Computed values

- dried a-SiO2 with strained, exposed Si atoms and 1.4 free OH groups per nm², Al atom (bonded to 2 C and Cl, and to O of the surface) of intact adsorbed AlMe2Cl, coverage 0.69 per nm²: r²SCAN on r²SCAN+rVV10 geometries (remark: one small patch, and a learned potential made the glass; the surface is metastable, as it has a lower form; at best metastable, as a reacted form is lower) net Bader charge of the aluminum atom in the ground state 2.33 e, q_Bader(Al) with the core hole (hole charge included) 2.46 e, Bader electrons gained by the adsorbate upon core-hole creation (overestimates the charge transfer) 0.18